Mn2Fe5Co (C2/m) / PBEsol / mean distance from Fe to its 8 nearest neighbours: 2.411 Å / mean distance from Co to its 8 nearest neighbours: 2.411 Å